DFT results

| compound | space group | functional | remark | magnetic moment [μB per atom] |
|---|---|---|---|---|
| Li7N2Cl | R-3m | DFT (r2SCAN) | - | 0.0 |
| cerium scandium sulfide CeScS2 | P-3m1 | DFT-PBE | - | 0.3 |
| MnMg4Te4S | I-4 | r2SCAN+rVV10 | - | 0.0 |
| Li2Ni3RuO8 | C2/m | r2SCAN+U | - | 0.3 |
| HfMn2Au intermetallic | Fm-3m | DFT (r2SCAN) | - | 1.6 |
| lithium vanadium chloride LiVCl3 | C2/m | r2SCAN+U+rVV10 | - | 0.0 |
| hafnium zirconium bromide HfZrBr4 | P2_1/m | r2SCAN+rVV10 | - | 0.0 |
| NaSiBO4 | I-4 | DFT-PBE | - | 0.0 |
| Tb2PtAuZn2 intermetallic | Pmc2_1 | DFT-PBE | 4f moments left out | 0.0 |
| Gd6IrAg2 intermetallic | P-62m | DFT (r2SCAN) | - | 5.4 |
| CsTcO(OH)F2 | Pnma | hybrid DFT (HSE06) | - | 0.0 |
| InAuPdLaSb | P4/nmm | DFT (r2SCAN) | - | 0.0 |
| CoBO2F | C2 | r2SCAN+rVV10 | - | 0.0 |
| KCsGe2I6 | R3 | r2SCAN+rVV10 | - | 0.0 |
| MgMn2P2 | P4mm | r2SCAN+rVV10 | - | 0.0 |
| silver manganese oxide Ag2MnO2 | R-3m | r2SCAN+rVV10 | - | 0.0 |